Crystal & Theory & Remark & Calculated band gap (tail states excluded) [eV] \\
\hline
amorphous Ge31Ga13Te44.8Se11.2 & DFT-HSE06 & a learned potential made the glass & 1.50 \\
non-crystalline arsenic-selenium-sulfur (34 at.% As, 28.4 at.% Se and 37.6 at.% S) & DFT-HSE06 & a learned potential made the glass & 2.48 \\
non-crystalline antimony-tellurium (19 at.% Sb and 81 at.% Te) & DFT-HSE06 & a learned potential made the glass & 1.03 \\
amorphous As22Se65.5S12.5 & DFT-HSE06 & a learned potential made the glass & 2.31 \\
non-crystalline gallium-arsenic-tellurium-selenium (6 at.% Ga, 15 at.% As, 10.3 at.% Te and 68.7 at.% Se) & DFT-HSE06 & a learned potential made the glass & 1.87 \\
amorphous Ge18As15Te44.9Se22.1 & DFT-HSE06 & a learned potential made the glass & 1.52 \\
amorphous As15Se85 & r2SCAN+D3 & a learned potential made the glass & 1.56 \\
non-crystalline germanium-tellurium-selenium (33 at.% Ge, 10.7 at.% Te and 56.3 at.% Se) & DFT-HSE06 & a learned potential made the glass & 1.95 \\